* NiCo$_2$VSi$_2$ (space group Pmn2$_1$), under 2 GPa pressure: GGA-PBE mean atomic volume 11.6 A^3/atom
* BiGa$_5$ (space group R$\bar{3}$m): GGA-PBE density of states N(E) averaged over approximately E$_F$ ± 0.2 eV 0.421 states/eV per atom
* ordered Bi$_2$S$_{1.5}$Te$_{1.5}$, sheet, uniaxially strained in-plane by +3%, normal to a shortest lattice vector, remaining dimensions unchanged: GGA-PBE (remark: doubtful) VBM depth below vacuum 5.35 eV
* Bi$_2$Te (space group P$\bar{3}$m1): PET-OMat-S (machine-learned potential) mean atomic volume 36.3 A^3/atom
* Pt2CuAl6 (space group I4/mmm), -0.75% biaxial strain in the (001) plane: EAM (force field) mean atomic volume 16.9 A^3/atom
* AuCdIn8 (space group C222): RPBE density of states N(E) averaged over approximately E$_F$ ± 0.2 eV 0.423 states/eV per atom
* BiCd$_2$AsSe$_6$ (space group P31m): GGA-PBE formation enthalpy -0.18 eV atom⁻¹
* AlPO$_4$ (space group P2$_1$), under biaxial strain of -1.5% in the (010) plane: HSE06@PBE calculated lowest direct bandgap 7.343 eV